[mBEEF] diiron silicide (P-62m), under 3 GPa pressure (remark: doubtful: it relaxed to a cell whose proportions differ from the given one's by over 8%): cell volume per atom = 11 Å^3/atom
[r2SCAN+rVV10] MgGeSe2 (P4/mmm): cell volume per atom = 21 Å^3/atom
[HISS] HfMnCu2S4 (Fmm2): computed electronic band gap = 3.3 eV
[PBEsol+DMFT] Ta2MoSe2Te4 (P3m1): highest long-lived on-site d-electron moment in the paramagnetic (PM) phase = 0.103 μ_B, max. d-shell μ_inst = 1.804 μ_B, quasiparticle mass enhancement 1/Z = 1.012